orthorhombic Ni-Cu-Sn compound NiCu5Sn2 in Amm2, orthorhombic was studied in MACE-MPA-0 (machine-learned potential), where its E_f equals -0.03 eV per atom.